Within DFT-PBEsol, CuFeBr4 (copper iron bromide) (space group No. 65) is found to have a ΔH_f of -0.50 eV per atom.
Ca2TiRuO6 (calcium titanium ruthenium oxide) (space group No. 87) was studied in DFT-PBE, where its total magnetic moment per atom equals 0.20 μ_B/atom.
W2MoSi6 (tungsten molybdenum silicide) (space group No. 21) (+3% shear strain between [001] and [010]) was studied in DFT-PBEsol, where its ΔE vs. the undeformed cell equals 5.518 meV/atom and its τ equals 4.429 GPa.
K4BePAs (space group No. 160) (+2.25% shear strain between [1-100] and [0001]) was studied in DFT-PBE, where its ΔE vs. the undeformed cell equals 0.226 meV/atom and its τ equals 0.097 GPa.